When a Ga atom (bonded to 4 O; 3.48 Å from the defect) at an O vacancy holding one H (charge -1; as H on metal; the missing O was bonded to 1 In, 1 Ga and 2 Zn; nearest metals Ga at 2.0 Å, In at 2.1 Å, Zn at 2.3 Å, Zn at 2.4 Å and In at 3.6 Å) in amorphous-phase InGaZnO4 is calculated with LAK on r2SCAN geometries (remark: such values missed their lab check; a learned potential made the glass; it may ionize in a larger cell; metals trap two of the electrons, and in HSE06 such forms are almost never as stable as charge +1), the quadrupole coupling C_Q of ⁷¹Ga is 15.6 MHz.